Computed values

| Formula | Symmetry | System | Theory | Remark | Result |
|---|---|---|---|---|---|
| C₅H₄Cl₂Cu₃N₃ | No. 11 | electron carriers | r²SCAN + SOC | The undoped crystal's own electrons and holes change the coefficient by 10 μV/K or more up to 10¹⁸ per cm³ at 600 K and up to 10¹⁹ at 900 K, and the second set's often at heavier doping and lower temperature too. Those values hang on the gap, and on giving electrons and holes the same relaxation time. r2SCAN usually makes a gap too narrow. HSE06 gives these bands a gap of 2.11 eV | thermopower at 900 K for a doping level of 1e+18 cm⁻³ -457 μV K⁻¹; thermopower at 900 K for a doping level of 1e+19 cm⁻³ -486 μV K⁻¹; thermopower at 900 K for a doping level of 1e+20 cm⁻³ -342 μV K⁻¹; thermopower at 900 K for a doping level of 1e+21 cm⁻³ -145 μV K⁻¹ |
| CaTe₂F₁₀ | No. 15 | positive charge carriers (holes) | r²SCAN + SOC | The holes are so heavy that they may hop rather than move in bands, which the calculation assumes | thermopower at 900 K for a doping level of 1e+18 cm⁻³ 847 μV K⁻¹; thermopower at 900 K for a doping level of 1e+19 cm⁻³ 649 μV K⁻¹; thermopower at 900 K for a doping level of 1e+20 cm⁻³ 451 μV K⁻¹; thermopower at 900 K for a doping level of 1e+21 cm⁻³ 256 μV K⁻¹ |
| AgBiW₂O₈ | No. 12 | electron carriers | HSE06 + SOC | - | thermopower at 900 K for a doping level of 1e+18 cm⁻³ -693 μV K⁻¹; thermopower at 900 K for a doping level of 1e+19 cm⁻³ -495 μV K⁻¹; thermopower at 900 K for a doping level of 1e+20 cm⁻³ -298 μV K⁻¹; thermopower at 900 K for a doping level of 1e+21 cm⁻³ -108 μV K⁻¹ |
| In₂SnTe | No. 122 | electron carriers | r²SCAN + SOC | The undoped crystal's own electrons and holes change the coefficient by 10 μV/K or more up to 10¹⁸ per cm³ at 600 K and up to 10¹⁹ at 900 K, and the second set's often at heavier doping and lower temperature too. Those values hang on the gap, and on giving electrons and holes the same relaxation time. r2SCAN usually makes a gap too narrow. HSE06 gives these bands a gap of 0.19 eV | thermopower at 900 K for a doping level of 1e+18 cm⁻³ -83 μV K⁻¹; thermopower at 900 K for a doping level of 1e+19 cm⁻³ -116 μV K⁻¹ |
| KLi₆TaO₆ | No. 166 | positive charge carriers (holes) | HSE06 + SOC | - | thermopower at 900 K for a doping level of 1e+18 cm⁻³ 804 μV K⁻¹; thermopower at 900 K for a doping level of 1e+19 cm⁻³ 606 μV K⁻¹; thermopower at 900 K for a doping level of 1e+20 cm⁻³ 410 μV K⁻¹; thermopower at 900 K for a doping level of 1e+21 cm⁻³ 233 μV K⁻¹ |
| Sr₃BiAs | No. 59 | positive charge carriers (holes) | r²SCAN + SOC | The undoped crystal's own electrons and holes change the coefficient by 10 μV/K or more up to 10¹⁹ per cm³ at 900 K, and the second set's often at heavier doping and lower temperature too. Those values hang on the gap, and on giving electrons and holes the same relaxation time. r2SCAN usually makes a gap too narrow. HSE06 gives these bands a gap of 0.89 eV | thermopower at 900 K for a doping level of 1e+18 cm⁻³ 163 μV K⁻¹; thermopower at 900 K for a doping level of 1e+19 cm⁻³ 427 μV K⁻¹; thermopower at 900 K for a doping level of 1e+20 cm⁻³ 252 μV K⁻¹; thermopower at 900 K for a doping level of 1e+21 cm⁻³ 115 μV K⁻¹ |
| orthorhombic SrPbO₃ | No. 62 | electron carriers | r²SCAN + SOC | The undoped crystal's own electrons and holes change the coefficient by 10 μV/K or more up to 10¹⁸ per cm³ at 900 K, and the second set's often at heavier doping and lower temperature too. Those values hang on the gap, and on giving electrons and holes the same relaxation time. r2SCAN usually makes a gap too narrow. HSE06 gives these bands a gap of 1.36 eV | thermopower at 900 K for a doping level of 1e+18 cm⁻³ -490 μV K⁻¹; thermopower at 900 K for a doping level of 1e+19 cm⁻³ -373 μV K⁻¹; thermopower at 900 K for a doping level of 1e+20 cm⁻³ -188 μV K⁻¹ |
| Hg₂CdTe₂Se | No. 36 | positive charge carriers (holes) | r²SCAN + SOC | The undoped crystal's own electrons and holes change the coefficient by 10 μV/K or more up to 10¹⁹ per cm³ at 300 K, up to 10²⁰ at 600 K and up to 10²⁰ at 900 K, and the second set's often at heavier doping and lower temperature too. Those values, of which some even have their sign reversed, hang on the gap, and on giving electrons and holes the same relaxation time. r2SCAN can close a real gap. HSE06 gives these bands a gap of 0.25 eV | thermopower at 900 K for a doping level of 1e+18 cm⁻³ -74 μV K⁻¹; thermopower at 900 K for a doping level of 1e+19 cm⁻³ -23 μV K⁻¹; thermopower at 900 K for a doping level of 1e+20 cm⁻³ 191 μV K⁻¹; thermopower at 900 K for a doping level of 1e+21 cm⁻³ 86 μV K⁻¹ |
| ZnAlON | No. 26 | positive charge carriers (holes) | r²SCAN + SOC | - | thermopower at 900 K for a doping level of 1e+18 cm⁻³ 748 μV K⁻¹; thermopower at 900 K for a doping level of 1e+19 cm⁻³ 550 μV K⁻¹; thermopower at 900 K for a doping level of 1e+20 cm⁻³ 353 μV K⁻¹; thermopower at 900 K for a doping level of 1e+21 cm⁻³ 166 μV K⁻¹ |
| BaAuSeF | Cmme | electrons | HSE06 + SOC | - | thermopower at 900 K for a doping level of 1e+18 cm⁻³ -615 μV K⁻¹; thermopower at 900 K for a doping level of 1e+19 cm⁻³ -418 μV K⁻¹; thermopower at 900 K for a doping level of 1e+20 cm⁻³ -231 μV K⁻¹; thermopower at 900 K for a doping level of 1e+21 cm⁻³ -85 μV K⁻¹ |
| CaB₂S₄ | No. 66 | positive charge carriers (holes) | HSE06 + SOC | - | thermopower at 900 K for a doping level of 1e+18 cm⁻³ 696 μV K⁻¹; thermopower at 900 K for a doping level of 1e+19 cm⁻³ 498 μV K⁻¹; thermopower at 900 K for a doping level of 1e+20 cm⁻³ 303 μV K⁻¹; thermopower at 900 K for a doping level of 1e+21 cm⁻³ 126 μV K⁻¹ |
| Cu2Al2TeS3 | C2 | holes | r²SCAN + SOC | - | thermopower at 900 K for a doping level of 1e+18 cm⁻³ 782 μV K⁻¹; thermopower at 900 K for a doping level of 1e+19 cm⁻³ 584 μV K⁻¹; thermopower at 900 K for a doping level of 1e+20 cm⁻³ 388 μV K⁻¹; thermopower at 900 K for a doping level of 1e+21 cm⁻³ 206 μV K⁻¹ |